First-principles data

Crystal & Method & Remark & Energy of formation from CH₄(g) and H₂(g) [eV] \\
\hline
adsorbed CCCHCC on Al/Rh-terminated RhAl(110) & optB88-vdW//rev-vdW-DF2 & the same calculation in rev-vdW-DF2 missed its lab check & 8.27 \\